First-principles data

PET-OMat-S (machine-learned potential) run on Co2PrB2 (101) [I4/mmm], thickness t = 6.6 Å finished: surface formation energy = 2.05 J/m^2
DFT-HSE06 run on Sc4PdZnGa2 [R-3m], (11-20) surface, 7.0 Å film finished: mean density of states in a window of roughly ±0.2 eV centred on E_F = 0.515 states/eV per atom
DFT-HSE06 run on AuPt3Sr2Si4 [P-4m2], Ga_Au center, 1 of 4 replaced finished: substitution energy E_sub = -0.11 eV
PET-OMat-S (machine-learned potential) run on Cd2Pd2Sr2Ba [C2/c] finished: modulus of rigidity (Hill average) = 12.98 GPa, E_Hill = 34.28 GPa, highest phonon frequency at q = 0 for the cell used in the calculation = 157.0 cm-1, mixing enthalpy with respect to Immm Ba3Pd2Cd2 and Immm Sr3Pd2Cd2 = 8.037 meV atom⁻¹, ν (Hill average) = 0.320, aggregate compressional wave velocity V_P = 2.931 km s⁻¹
optB88-vdW run on GaCuNiRh (110) [F-43m], thickness t = 10.2 Å (remark: doubtful: it includes the strain energy of another functional's geometry) finished: surface formation energy = 1.91 J/m^2
DFT-HSE06 run on Mo2SSe2Te, Sb substituting for Se (site 2 of 2) in a sheet, 1 in 12 finished: calculated width of the largest electronic gap close to E_F = 1.447 eV, calculated E_LUMO − E_HOMO = 0.000 eV
DFT-r2SCAN run on Zn3Hg3Cd2Te8 [P-4], Al_Zn center (site 2 of 2), 1 of 6 replaced finished: cell parameter a = 6.468 Å, unit-cell parameter c = 12.65 Å, mean distance between the dopant and its 4 nearest neighbours = 2.665 Å, relative change in volume per atom = 1.185 %
DFT-PBEsol run on Cu5NiPt4 (100) [C2/m], thickness t = 13.0 Å finished: surface formation energy = 2.12 J/m^2